First-principles data

DFT (PBEsol) gives AlBN2 (Pmn21) a lowest optical phonon at the zone centre (negative if imaginary) of 280.1 cm⁻¹, a mean lattice thermal conductivity at 300 K of 75.92 W/(m K) and a mean lattice thermal conductivity at 300 K with a single isotope of each element of 77.60 W/(m K). DFT (PBEsol) predicts that GaAl5N6 (P3m1) (-1% uniaxial strain along [0001]) has a lowest optical phonon at the zone centre (negative if imaginary) of 95.96 cm⁻¹, a mean lattice thermal conductivity at 300 K of 132.2 W/(m K), a lattice thermal conductivity across the c axis at 300 K of 169.0 W/(m K) and a mean lattice thermal conductivity at 300 K with a single isotope of each element of 136.3 W/(m K). rVV10 gives CoTeI (Pmmn) (at 3 GPa) a lowest optical phonon at the zone centre (negative if imaginary) of 52.74 cm⁻¹. DFT (PBEsol) predicts that Cr₅Ti (C2/m) ((010)-plane biaxial strain: -2.4%, cell clamped out of plane) has a lowest optical phonon at the zone centre (negative if imaginary) of 238.8 cm⁻¹.